{"compound": "AlH2(N(CH3)2) adsorbed on Al/Sc-terminated Al3Sc(111)", "method": "detailed balance with unit sticking on r2SCAN+rVV10//rev-vdW-DF2", "remark": "the same calculation in rev-vdW-DF2 missed its lab check on binding energies", "log₁₀ of the desorption rate coefficient in s⁻¹ at 200 °C": -4.5, "log₁₀ of the desorption rate coefficient in s⁻¹ at 300 °C": -0.7, "log₁₀ of the desorption rate coefficient in s⁻¹ at 400 °C": 2.0}
{"compound": "O2/HfN(100) with mixed Hf/N termination", "method": "detailed balance with unit sticking on optB88-vdW//rev-vdW-DF2", "remark": "the same calculation in rev-vdW-DF2 missed its lab check on binding energies; the program warned about an electronic state", "log₁₀ of the desorption rate coefficient in s⁻¹ at 200 °C": -29.5, "log₁₀ of the desorption rate coefficient in s⁻¹ at 300 °C": -21.4, "log₁₀ of the desorption rate coefficient in s⁻¹ at 400 °C": -15.8}
{"compound": "AlH2Cp adsorbed on Al/Ni-terminated NiAl(110)", "method": "detailed balance with unit sticking on r2SCAN+rVV10//rev-vdW-DF2", "remark": "the same calculation in rev-vdW-DF2 missed its lab check on binding energies; some starts fell apart, so it may be short-lived", "log₁₀ of the desorption rate coefficient in s⁻¹ at 200 °C": -9.4, "log₁₀ of the desorption rate coefficient in s⁻¹ at 300 °C": -4.9, "log₁₀ of the desorption rate coefficient in s⁻¹ at 400 °C": -1.7}
{"compound": "C2H4 on the (111) surface of platinum", "method": "detailed balance with unit sticking on r2SCAN+rVV10//rev-vdW-DF2", "remark": "the same calculation in rev-vdW-DF2 missed its lab check on binding energies", "log₁₀ of the desorption rate coefficient in s⁻¹ at 200 °C": -1.2, "log₁₀ of the desorption rate coefficient in s⁻¹ at 300 °C": 1.9, "log₁₀ of the desorption rate coefficient in s⁻¹ at 400 °C": 4.1}
{"compound": "SiCl3CH3 adsorbed on W(110)", "method": "detailed balance with unit sticking on optB88-vdW//rev-vdW-DF2", "remark": "the same calculation in rev-vdW-DF2 missed its lab check on binding energies", "log₁₀ of the desorption rate coefficient in s⁻¹ at 200 °C": 9.4, "log₁₀ of the desorption rate coefficient in s⁻¹ at 300 °C": 10.5, "log₁₀ of the desorption rate coefficient in s⁻¹ at 400 °C": 11.3}
{"compound": "NbF4 on Si-terminated NbSi2(10-12)", "method": "detailed balance with unit sticking on RPBE//rev-vdW-DF2", "remark": "the same calculation in rev-vdW-DF2 missed its lab check on binding energies; some starts fell apart, so it may be short-lived", "log₁₀ of the desorption rate coefficient in s⁻¹ at 200 °C": 4.9, "log₁₀ of the desorption rate coefficient in s⁻¹ at 300 °C": 7.0, "log₁₀ of the desorption rate coefficient in s⁻¹ at 400 °C": 8.5}
{"compound": "CH3 on the (10-15) surface of ruthenium", "method": "detailed balance with unit sticking on RPBE//rev-vdW-DF2", "remark": "the same calculation in rev-vdW-DF2 missed its lab check on binding energies", "log₁₀ of the desorption rate coefficient in s⁻¹ at 200 °C": -5.5, "log₁₀ of the desorption rate coefficient in s⁻¹ at 300 °C": -1.7, "log₁₀ of the desorption rate coefficient in s⁻¹ at 400 °C": 0.9}
{"compound": "AlH3(N(CH3)3)* on mixed Al/Rh-terminated RhAl(110)", "method": "detailed balance with unit sticking on rev-vdW-DF2", "remark": "this method missed its lab check on binding energies", "log₁₀ of the desorption rate coefficient in s⁻¹ at 200 °C": -16.0, "log₁₀ of the desorption rate coefficient in s⁻¹ at 300 °C": -10.3, "log₁₀ of the desorption rate coefficient in s⁻¹ at 400 °C": -6.3}
{"compound": "CH3C(CH3)NH on N-terminated ε-TaN(10-11)", "method": "detailed balance with unit sticking on optB88-vdW//rev-vdW-DF2", "remark": "the same calculation in rev-vdW-DF2 missed its lab check on binding energies", "log₁₀ of the desorption rate coefficient in s⁻¹ at 200 °C": -13.0, "log₁₀ of the desorption rate coefficient in s⁻¹ at 300 °C": -7.4, "log₁₀ of the desorption rate coefficient in s⁻¹ at 400 °C": -3.6}
{"compound": "Al(CH3)ClF on Al-terminated Al3Ta(110)", "method": "detailed balance with unit sticking on optB88-vdW//rev-vdW-DF2", "remark": "the same calculation in rev-vdW-DF2 missed its lab check on binding energies", "log₁₀ of the desorption rate coefficient in s⁻¹ at 200 °C": -3.7, "log₁₀ of the desorption rate coefficient in s⁻¹ at 300 °C": 0.0, "log₁₀ of the desorption rate coefficient in s⁻¹ at 400 °C": 2.5}
{"compound": "EtCpH adsorbed on Mo(110)", "system": "EtCpH: 1-ethylcyclopentadiene", "method": "detailed balance with unit sticking on RPBE//rev-vdW-DF2", "remark": "the same calculation in rev-vdW-DF2 missed its lab check on binding energies", "log₁₀ of the desorption rate coefficient in s⁻¹ at 200 °C": 10.1, "log₁₀ of the desorption rate coefficient in s⁻¹ at 300 °C": 11.7, "log₁₀ of the desorption rate coefficient in s⁻¹ at 400 °C": 12.7}
{"compound": "cyclo[CH(CH2CH3)CH2CH2CH2CH2] adsorbate on Ni-terminated Ni2Si(100) in the δ phase (setting with b < a < c)", "method": "detailed balance with unit sticking on r2SCAN+rVV10//rev-vdW-DF2", "remark": "the same calculation in rev-vdW-DF2 missed its lab check on binding energies", "log₁₀ of the desorption rate coefficient in s⁻¹ at 200 °C": 6.0, "log₁₀ of the desorption rate coefficient in s⁻¹ at 300 °C": 7.9, "log₁₀ of the desorption rate coefficient in s⁻¹ at 400 °C": 9.2}
{"compound": "SiCl3OCH(CH3)2 adsorbed on Si-terminated C49-TiSi2(021) (axes a < c < b)", "method": "detailed balance with unit sticking on r2SCAN+rVV10//rev-vdW-DF2", "remark": "the same calculation in rev-vdW-DF2 missed its lab check on binding energies", "log₁₀ of the desorption rate coefficient in s⁻¹ at 200 °C": 11.8, "log₁₀ of the desorption rate coefficient in s⁻¹ at 300 °C": 12.7, "log₁₀ of the desorption rate coefficient in s⁻¹ at 400 °C": 13.2}
{"compound": "adsorbed cyclic CH(SiH3)CHCHCHCH on the Si-terminated RhSi(011) surface (MnP structure type, lattice parameters b < a < c)", "method": "detailed balance with unit sticking on rev-vdW-DF2", "remark": "this method missed its lab check on binding energies; a pose with a barely broken bond is lower; some starts fell apart, so it may be short-lived", "log₁₀ of the desorption rate coefficient in s⁻¹ at 200 °C": 0.2, "log₁₀ of the desorption rate coefficient in s⁻¹ at 300 °C": 3.6, "log₁₀ of the desorption rate coefficient in s⁻¹ at 400 °C": 5.9}
{"compound": "CH3(ads) on hex. MoSi2(10-11) (Si-term.)", "method": "detailed balance with unit sticking on r2SCAN+rVV10//rev-vdW-DF2", "remark": "the same calculation in rev-vdW-DF2 missed its lab check on binding energies", "log₁₀ of the desorption rate coefficient in s⁻¹ at 200 °C": -8.6, "log₁₀ of the desorption rate coefficient in s⁻¹ at 300 °C": -4.3, "log₁₀ of the desorption rate coefficient in s⁻¹ at 400 °C": -1.3}
{"compound": "CH3CH(CH3)NCH2/NiSi(111) with mixed Ni/Si termination", "method": "detailed balance with unit sticking on optB88-vdW//rev-vdW-DF2", "remark": "the same calculation in rev-vdW-DF2 missed its lab check on binding energies", "log₁₀ of the desorption rate coefficient in s⁻¹ at 200 °C": -7.2, "log₁₀ of the desorption rate coefficient in s⁻¹ at 300 °C": -2.7, "log₁₀ of the desorption rate coefficient in s⁻¹ at 400 °C": 0.4}
{"compound": "SiH3Br adsorbed on Si-terminated Mo3Si(110)", "method": "detailed balance with unit sticking on RPBE//rev-vdW-DF2", "remark": "the same calculation in rev-vdW-DF2 missed its lab check on binding energies; some starts fell apart, so it may be short-lived", "log₁₀ of the desorption rate coefficient in s⁻¹ at 200 °C": 7.5, "log₁₀ of the desorption rate coefficient in s⁻¹ at 300 °C": 9.1, "log₁₀ of the desorption rate coefficient in s⁻¹ at 400 °C": 10.2}
{"compound": "CO2 adsorbed on Si-terminated tetragonal WSi2(112)", "method": "detailed balance with unit sticking on r2SCAN+rVV10//rev-vdW-DF2", "remark": "the same calculation in rev-vdW-DF2 missed its lab check on binding energies", "log₁₀ of the desorption rate coefficient in s⁻¹ at 200 °C": 5.1, "log₁₀ of the desorption rate coefficient in s⁻¹ at 300 °C": 7.1, "log₁₀ of the desorption rate coefficient in s⁻¹ at 400 °C": 8.5}
{"compound": "F* on Si-terminated PtSi(011) (lattice axes b < a < c)", "method": "detailed balance with unit sticking on RPBE//rev-vdW-DF2", "remark": "the same calculation in rev-vdW-DF2 missed its lab check on binding energies", "log₁₀ of the desorption rate coefficient in s⁻¹ at 200 °C": -41.3, "log₁₀ of the desorption rate coefficient in s⁻¹ at 300 °C": -31.5, "log₁₀ of the desorption rate coefficient in s⁻¹ at 400 °C": -24.7}
{"compound": "CH3C(CH2)NH2 on Si-terminated CoSi2(111)", "method": "detailed balance with unit sticking on r2SCAN+rVV10//rev-vdW-DF2", "remark": "the same calculation in rev-vdW-DF2 missed its lab check on binding energies", "log₁₀ of the desorption rate coefficient in s⁻¹ at 200 °C": 2.9, "log₁₀ of the desorption rate coefficient in s⁻¹ at 300 °C": 5.3, "log₁₀ of the desorption rate coefficient in s⁻¹ at 400 °C": 7.0}
{"compound": "AlF adsorbed on Ir(111)", "method": "detailed balance with unit sticking on rev-vdW-DF2", "remark": "this method missed its lab check on binding energies", "log₁₀ of the desorption rate coefficient in s⁻¹ at 200 °C": -19.5, "log₁₀ of the desorption rate coefficient in s⁻¹ at 300 °C": -13.3, "log₁₀ of the desorption rate coefficient in s⁻¹ at 400 °C": -9.1}
{"compound": "SiHCl3 on Si-terminated Mo5Si3(110)", "method": "detailed balance with unit sticking on rev-vdW-DF2", "remark": "this method missed its lab check on binding energies", "log₁₀ of the desorption rate coefficient in s⁻¹ at 200 °C": 12.2, "log₁₀ of the desorption rate coefficient in s⁻¹ at 300 °C": 12.8, "log₁₀ of the desorption rate coefficient in s⁻¹ at 400 °C": 13.1}
{"compound": "adsorbed cyclo[C(CHCH3)CHCHCHCH] on the Ru/Si-terminated CsCl-type RuSi(110) surface", "method": "detailed balance with unit sticking on optB88-vdW//rev-vdW-DF2", "remark": "the same calculation in rev-vdW-DF2 missed its lab check on binding energies", "log₁₀ of the desorption rate coefficient in s⁻¹ at 200 °C": 1.9, "log₁₀ of the desorption rate coefficient in s⁻¹ at 300 °C": 4.8, "log₁₀ of the desorption rate coefficient in s⁻¹ at 400 °C": 6.7}
{"compound": "atomic Cl adsorbed on Cu(111)", "method": "detailed balance with unit sticking on r2SCAN+rVV10//rev-vdW-DF2", "remark": "the same calculation in rev-vdW-DF2 missed its lab check on binding energies", "log₁₀ of the desorption rate coefficient in s⁻¹ at 200 °C": -24.4, "log₁₀ of the desorption rate coefficient in s⁻¹ at 300 °C": -17.7, "log₁₀ of the desorption rate coefficient in s⁻¹ at 400 °C": -12.9}
{"compound": "I adatom on Rh(111)", "method": "detailed balance with unit sticking on r2SCAN+rVV10//rev-vdW-DF2", "remark": "the same calculation in rev-vdW-DF2 missed its lab check on binding energies; the slab's lower magnetic state isn't used", "log₁₀ of the desorption rate coefficient in s⁻¹ at 200 °C": -23.9, "log₁₀ of the desorption rate coefficient in s⁻¹ at 300 °C": -17.2, "log₁₀ of the desorption rate coefficient in s⁻¹ at 400 °C": -12.6}
{"compound": "Ti(CH3)2Cp2 adsorbed on Al-terminated Al3Ti(110)", "method": "detailed balance with unit sticking on rev-vdW-DF2", "remark": "this method missed its lab check on binding energies; some starts fell apart, so it may be short-lived", "log₁₀ of the desorption rate coefficient in s⁻¹ at 200 °C": 11.1, "log₁₀ of the desorption rate coefficient in s⁻¹ at 300 °C": 12.1, "log₁₀ of the desorption rate coefficient in s⁻¹ at 400 °C": 12.8}
{"compound": "Al(C2H5)Cl2(ads) on Al-terminated CuAl2(001), θ phase", "method": "detailed balance with unit sticking on r2SCAN+rVV10//rev-vdW-DF2", "remark": "the same calculation in rev-vdW-DF2 missed its lab check on binding energies", "log₁₀ of the desorption rate coefficient in s⁻¹ at 200 °C": -1.1, "log₁₀ of the desorption rate coefficient in s⁻¹ at 300 °C": 2.1, "log₁₀ of the desorption rate coefficient in s⁻¹ at 400 °C": 4.3}
{"compound": "Al(CH3)F2 adsorbed on Al/Ir-terminated IrAl(110)", "method": "detailed balance with unit sticking on r2SCAN+rVV10//rev-vdW-DF2", "remark": "the same calculation in rev-vdW-DF2 missed its lab check on binding energies", "log₁₀ of the desorption rate coefficient in s⁻¹ at 200 °C": -6.0, "log₁₀ of the desorption rate coefficient in s⁻¹ at 300 °C": -1.9, "log₁₀ of the desorption rate coefficient in s⁻¹ at 400 °C": 0.9}
{"compound": "CH3CCH adsorbed on Co(0001)", "method": "detailed balance with unit sticking on r2SCAN+rVV10//rev-vdW-DF2", "remark": "the same calculation in rev-vdW-DF2 missed its lab check on binding energies", "log₁₀ of the desorption rate coefficient in s⁻¹ at 200 °C": -14.1, "log₁₀ of the desorption rate coefficient in s⁻¹ at 300 °C": -8.6, "log₁₀ of the desorption rate coefficient in s⁻¹ at 400 °C": -4.8}
{"compound": "surface-bound HN(CH3)2 on (210)-oriented HfSi (silicon termination, axial lengths b < c < a)", "method": "detailed balance with unit sticking on optB88-vdW//rev-vdW-DF2", "remark": "the same calculation in rev-vdW-DF2 missed its lab check on binding energies", "log₁₀ of the desorption rate coefficient in s⁻¹ at 200 °C": 0.8, "log₁₀ of the desorption rate coefficient in s⁻¹ at 300 °C": 3.6, "log₁₀ of the desorption rate coefficient in s⁻¹ at 400 °C": 5.4}
{"compound": "SiH3N(C(CH3)(NCH3))(CH3) adsorbed on Sc/Si-terminated ScSi(010) (axes c < a < b)", "method": "detailed balance with unit sticking on optB88-vdW//rev-vdW-DF2", "remark": "the same calculation in rev-vdW-DF2 missed its lab check on binding energies", "log₁₀ of the desorption rate coefficient in s⁻¹ at 200 °C": -6.0, "log₁₀ of the desorption rate coefficient in s⁻¹ at 300 °C": -1.4, "log₁₀ of the desorption rate coefficient in s⁻¹ at 400 °C": 1.8}
{"compound": "SiBr4 adsorbed on Si-terminated ZrSi2(021) (axes c < a < b)", "method": "detailed balance with unit sticking on r2SCAN+rVV10//rev-vdW-DF2", "remark": "the same calculation in rev-vdW-DF2 missed its lab check on binding energies", "log₁₀ of the desorption rate coefficient in s⁻¹ at 200 °C": 11.9, "log₁₀ of the desorption rate coefficient in s⁻¹ at 300 °C": 12.6, "log₁₀ of the desorption rate coefficient in s⁻¹ at 400 °C": 13.1}